Computed values

With BEEF-vdW, we obtain for tetragonal intermetallic V2CrCo (P4/mmm, #123) a net magnetic moment μ of 0.25 μB per atom.
Calculations on a (100) slab of tetragonal rubidium sodium nickel oxide RbNa2NiO2 (I4/mmm, #139) (9.3 Å film) with r2SCAN+rVV10 yield a net magnetic moment μ of 0.17 μB per atom.
Calculations on tetragonal rubidium magnesium manganese fluoride Rb2MgMnF6 (P4/mmm, #123) with PBEsol+U (remark: not the ground state) yield a net magnetic moment μ of 0.50 μB per atom.
Calculations on cubic manganese titanium fluoride MnTiF6 (Fm-3m, #225) with GGA-PBEsol yield a net magnetic moment μ of 0.62 μB per atom.
Calculations on a (110) slab of tetragonal lithium iridium oxide Li4IrO4 (I4/m, #87) (10.1 Å film) with TASK (remark: not the ground state) yield a net magnetic moment μ of 0.33 μB per atom.
Calculations on the (110) surface of Cs2MnBr6 (Fm-3m) (11.2 Å film) with HSE yield a net magnetic moment μ of 0.33 μB per atom.
With r²SCAN, we obtain for a (100) slab of monoclinic intermetallic Ni3Cu4 (C2/m, #12) (10.8 Å film) a net magnetic moment μ of 0.23 μB per atom.
With MS-B86bl, we obtain for a (010) film of Ti5TaCo6 (about 12 Å thick ({110} on the underlying cubic axes), with Pt for the outermost Co) a net magnetic moment μ of 0.43 μB per atom.
Calculations on tetragonal intermetallic CrNi2Rh (P4/mmm, #123) with LDA yield a net magnetic moment μ of 0.36 μB per atom.
With r2SCAN+rVV10, we obtain for a (100) slab of monoclinic intermetallic Ru2Co3 (C2/m, #12) (7.2 Å film) a net magnetic moment μ of 1.69 μB per atom.
Calculations on a (001) slab of tetragonal intermetallic MnPd4 (I4/m, #87) (3.9 Å film) with r²SCAN (remark: not the ground state) yield a net magnetic moment μ of 1.04 μB per atom.
With optB86b-vdW, we obtain for a (11-20) slab of wurtzite MnTe (8.9 Å film) (remark: not the ground state) a net magnetic moment μ of 2.48 μB per atom.
Calculations on a slab model of the (10-10) surface of intermetallic Ti2NiAl3 (about 9 Å thick (on the ordered crystal's own axes), with Pt for the outermost Al) with WC (remark: doubtful) yield a net magnetic moment μ of 0.11 μB per atom.
With LDA, we obtain for Ni2AsPO8 (Imm2) a net magnetic moment μ of 0.16 μB per atom.
Calculations on a (001) slab of orthorhombic iron aluminum silicide Fe6AlSi5 (Immm, #71) (5.8 Å film) with MS-PBEl yield a net magnetic moment μ of 0.46 μB per atom.
Calculations on Mn2SiGe3 (Amm2) with r²SCAN (remark: not the ground state; doubtful: the cell isn't fully relaxed) yield a net magnetic moment μ of 0.49 μB per atom.
Calculations on a (110) slab of cubic intermetallic Mn2ZnGa (Fm-3m, #225) (4.1 Å film) with r²SCAN yield a net magnetic moment μ of 2.02 μB per atom.
Calculations on a (110) slab of tetragonal intermetallic Mn3Ni2 (P4/mmm, #123) (7.8 Å film) with r2SCAN+rVV10 yield a net magnetic moment μ of 2.68 μB per atom.
With GGA-PBEsol, we obtain for Eu5Pd2 (C2/c) a net magnetic moment μ of 5.13 μB per atom.
Calculations on the (101) surface of FeRh3Al2 (P4/mmm) (8.4 Å film) with GGA-PBEsol yield a net magnetic moment μ of 0.71 μB per atom.
With MGGAC, we obtain for the (110) surface of Nb2CrMn (Fm-3m) (8.6 Å film) a net magnetic moment μ of 0.60 μB per atom.
With GGA-PBEsol, we obtain for a (110) slab of cubic intermetallic Ti2FeIr (Fm-3m, #225) (8.5 Å film) a net magnetic moment μ of 0.00 μB per atom.
With GGA-PBEsol, we obtain for a (101) slab of tetragonal intermetallic Ti3IrCo2 (P4/mmm, #123) (8.4 Å film) a net magnetic moment μ of 0.26 μB per atom.
Calculations on a (0001) slab of rhombohedral intermetallic Fe3Pt (R-3m, #166) (3.4 Å film) with r²SCAN yield a net magnetic moment μ of 2.45 μB per atom.
Calculations on a (001) slab of orthorhombic intermetallic MnCo2 (Cmcm, #63) (5.8 Å film) with r²SCAN yield a net magnetic moment μ of 2.37 μB per atom.
With r²SCAN, we obtain for the (110) surface of SrMoF6 (I4/m) (13.0 Å film) a net magnetic moment μ of 0.25 μB per atom.
With r²SCAN, we obtain for a (11-20) slab of rhombohedral intermetallic Ru2CoNi2Al3 (R3m, #160) (8.2 Å film) a net magnetic moment μ of 0.44 μB per atom.
Calculations on Heusler GdAu2In with HSE yield a net magnetic moment μ of 1.80 μB per atom.
With HISS, we obtain for RbUAuTe3 (Cmcm) a net magnetic moment μ of 0.33 μB per atom.
Calculations on a (0001) slab of rhombohedral intermetallic TaCo2Ni (R-3m, #166) (12.3 Å film) with r²SCAN yield a net magnetic moment μ of 0.28 μB per atom.
With WC, we obtain for a (11-20) slab of trigonal cobalt nitride Co2N (P-31m, #162) (6.9 Å film) (remark: doubtful) a net magnetic moment μ of 0.11 μB per atom.
Calculations on a (100) slab of orthorhombic ruthenium iron silicide RuFeSi (Cmcm, #63) (5.7 Å film) with rVV10+SOC yield a net magnetic moment μ of 0.80 μB per atom.